Relaxed structures from a DFT study of Ca on Al's site next to Ca on Al's site in Al2O3 (R-3c)

They can include metastable forms and reference structures, such as a clean host or a free molecule. Learned potentials proposed many of the starting structures, and made any amorphous part.

A periodic cell (Al74Ca2O114, charge -2), relaxed in r2SCAN:
190
Lattice="4.7594 10.9914 -4.332 7.1392 -9.6175 -4.332 -11.8986 -1.3739 -4.332" pbc="T T T"
O -0.735 -1.482 -11.907
O 1.65 0.12 -11.932
O -0.911 1.378 -11.928
Al 0.005 0.004 -11.075
Al 0.02 -2.749 -10.587
Al -2.378 1.372 -10.593
Al 2.386 1.379 -10.591
O -1.643 -5.387 -9.754
O 3.102 -2.858 -9.753
O -3.905 -1.314 -9.773
O 0.73 -1.264 -9.756
O 5.482 -1.26 -9.761
O -1.442 0 -9.758
O 3.287 -0.027 -9.798
O -4.017 1.266 -9.753
O 0.73 1.26 -9.769
O 5.473 1.26 -9.767
O -1.65 2.863 -9.761
O 3.104 2.869 -9.776
O 0.912 4.12 -9.761
O -3.827 -4.118 -9.736
O 0.925 -4.121 -9.734
O -1.619 -2.876 -9.744
O -3.802 4.146 -9.738
O -1.644 5.396 -9.741
Al -4.767 -5.48 -8.888
Al 0.005 -5.499 -8.904
Al -2.331 -1.39 -8.907
Al 2.377 -1.371 -8.91
Al 7.127 -1.363 -8.906
Al -0.006 2.744 -8.913
Al -4.71 2.77 -8.893
Al -2.384 6.875 -8.904
Al 4.749 2.745 -8.829
Al -4.755 -8.227 -8.419
Al -2.37 -4.135 -8.422
Al 2.375 -4.122 -8.416
Al -4.724 -0.07 -8.419
Al 0.005 0.009 -8.422
Al 4.736 0.007 -8.43
Al 9.516 0.004 -8.426
Al -2.368 4.14 -8.423
Al 2.375 4.113 -8.423
Al -4.773 8.245 -8.424
O 3.936 1.442 -7.691
O 6.296 2.701 -7.67
O 4.028 4.105 -7.688
O -0.926 -9.619 -7.605
O -3.105 -8.355 -7.597
O -5.497 -6.762 -7.564
O -0.73 -6.768 -7.604
O -3.3 -5.495 -7.578
O 1.458 -5.504 -7.587
O -5.487 -4.255 -7.571
O -0.72 -4.245 -7.589
O 4.01 -4.227 -7.57
O -3.072 -2.662 -7.564
O 1.648 -2.648 -7.586
O 6.406 -2.633 -7.579
O -0.909 -1.379 -7.587
O 3.843 -1.407 -7.62
O 8.6 -1.361 -7.59
O -3.091 -0.127 -7.579
O 1.645 -0.135 -7.605
O 6.414 -0.131 -7.602
O -5.445 1.5 -7.609
O -0.776 1.489 -7.634
O 8.81 1.488 -7.59
O 1.399 2.743 -7.636
O -3.284 2.766 -7.578
O -0.747 4.024 -7.585
O 8.799 4.014 -7.589
O -7.853 5.62 -7.573
O -3.111 5.62 -7.582
O 1.635 5.605 -7.586
O -5.673 6.88 -7.557
O -0.934 6.872 -7.58
O -3.115 8.141 -7.601
O -5.577 -1.467 -7.541
O -5.467 4.04 -7.528
Al 7.152 1.359 -6.757
Al 4.76 5.498 -6.757
Al -7.142 -6.87 -6.736
Al -2.377 -6.872 -6.739
Al 2.375 -6.873 -6.737
Al -4.716 -2.795 -6.72
Al 0.006 -2.761 -6.737
Al 4.759 -2.747 -6.741
Al 9.53 -2.71 -6.743
Al -7.081 1.396 -6.739
Al -2.379 1.368 -6.744
Al 2.335 1.379 -6.706
Al -4.75 5.511 -6.723
Al -0.018 5.501 -6.737
Al -2.384 9.624 -6.742
Al -4.761 -5.512 -6.253
Al 4.736 -5.484 -6.257
Al -7.067 -1.367 -6.272
Al -2.38 -1.388 -6.256
Al 2.391 -1.367 -6.269
Al 7.156 -1.368 -6.251
Al -0.002 2.738 -6.262
Al -9.558 2.786 -6.256
Al -4.742 2.768 -6.259
Al -2.389 6.882 -6.258
Al 2.372 6.87 -6.257
Al 7.122 6.854 -6.251
Al 2.36 -9.603 -6.248
Al -0.003 -5.514 -6.25
Ca 4.728 2.719 -5.97
O -1.671 -5.593 -5.455
O -8.786 -1.465 -5.473
O 3.203 0.074 -5.514
O 0.764 1.266 -5.54
O -8.602 1.363 -5.468
O 2.732 2.749 -5.506
O 3.136 -8.126 -5.445
O 0.929 -6.881 -5.434
O 5.672 -6.861 -5.415
O 3.105 -5.607 -5.417
O 7.846 -5.577 -5.351
O -8.792 -4.011 -5.419
O -4.032 -4.025 -5.411
O 0.723 -4.032 -5.418
O 5.481 -4.026 -5.404
O -6.212 -2.759 -5.4
O -1.462 -2.765 -5.427
O 3.296 -2.758 -5.417
O -4.013 -1.502 -5.39
O 0.719 -1.526 -5.432
O 5.51 -1.548 -5.411
O -6.376 0.117 -5.377
O -1.689 0.097 -5.415
O 5.894 1.1 -5.381
O -3.841 1.379 -5.422
O -6.401 2.637 -5.422
O -1.664 2.642 -5.418
O -4.024 4.24 -5.4
O 0.639 4.289 -5.418
O 5.63 4.499 -5.37
O -1.496 5.522 -5.408
O 3.301 5.516 -5.42
O 0.709 6.782 -5.429
O 5.478 6.855 -5.424
O 3.086 8.36 -5.404
O 0.909 9.629 -5.419
Al 4.761 -8.243 -4.577
Al -2.38 -4.133 -4.573
Al 2.37 -4.131 -4.57
Al 4.795 -0.064 -4.582
Al -9.519 0 -4.589
Al -4.739 -0.003 -4.561
Al -0.032 -0.044 -4.597
Al -2.382 4.13 -4.57
Al 2.293 4.177 -4.582
Al 4.742 8.262 -4.562
Al 2.378 -6.888 -4.098
Al -0.012 -2.75 -4.086
Al 4.757 -2.767 -4.093
Al -4.769 -2.75 -4.083
Al -7.129 1.363 -4.095
Al -2.377 1.378 -4.095
Al -0.021 5.519 -4.087
Al 4.79 5.529 -4.097
Ca 2.346 1.383 -3.835
O 1.665 -5.387 -3.26
O -0.935 -4.114 -3.255
O 1.648 -2.9 -3.253
O -0.838 -1.311 -3.271
O 4.032 -1.271 -3.258
O 4.356 1.253 -3.252
O -3.116 2.861 -3.253
O 3.85 4.103 -3.296
O 1.652 5.501 -3.272
O 3.842 -4.125 -3.245
O -3.133 -2.874 -3.244
O -5.489 -1.265 -3.245
O 1.274 -0.277 -3.213
O -3.314 0.009 -3.25
O -5.487 1.267 -3.247
O -0.734 1.266 -3.249
O 1.481 3.155 -3.178
O -0.973 4.157 -3.237
Al -2.424 -1.385 -2.41
Al 2.372 -1.427 -2.399
Al -0.062 2.785 -2.387
Al -0.025 -0.044 -1.933
O -1.658 -0.113 -1.084
O 0.737 1.486 -1.124
O 0.911 -1.377 -1.027
